Calculated properties

| formula | symmetry | system | method | remark | result |
|---|---|---|---|---|---|
| InBiO2 | C2/m | - | PBEsol | - | ΔE_f -1.26 eV atom⁻¹ |
| AuGaSTe | I2_12_12_1 | - | HSE06 | - | volume 25.6 Å³/atom |
| SrGeNb2O8 | C2/m | -3% biaxial strain in the (001) plane | N12 | - | volume 14.5 Å³/atom |
| strontium zinc oxide (SrZnO2) | Cmcm | - | rigid-ion Morse (force field) | doubtful: the cell is unstable against strain in DFT | Voigt–Reuss–Hill shear modulus 30.77 GPa; Young's modulus (Voigt–Reuss–Hill average) 83.51 GPa; Poisson's ratio (Hill) 0.357; polycrystalline longitudinal sound velocity 5.015 km/s; polycrystalline transverse sound velocity 2.364 km/s; Debye temperature from elastic constants 329.0 K |
| Na4GaBr5 | I4/m | - | PBEsol | without LO-TO splitting | highest optical phonon frequency at Γ 160 cm⁻¹ |
| Mg2SnGeP4 | I-4 | - | r2SCAN | - | directional harmonic mean hole mass ⟨1/m_h*⟩⁻¹ 0.336 m0 |
| Ti10PbSi | C2/m | - | PBEsol | doubtful: it relaxed to a cell whose proportions differ from the given one's by over 8% | bulk modulus K 121 GPa |
| TaWTi2C4 | Pmm2 | - | rev-vdW-DF2 | - | ΔE_f -0.19 eV atom⁻¹ |
| calcium telluride (CaTe) | P6_3/mmc | 1.5 GPa, relaxed from the NiAs prototype | PBEsol | without LO-TO splitting | highest optical phonon frequency at Γ 260 cm⁻¹ |
| KAlF2Cl2 | P4/mmm | - | r2SCAN-L | - | volume 18.0 Å³/atom |
| SrMo2Si2C | P4/mmm | - | LAK | - | volume 16.9 Å³/atom |
| YIn2AlN4 | Cmmm | - | WC | doubtful | directional harmonic mean hole mass ⟨1/m_h*⟩⁻¹ 0.443 m0 |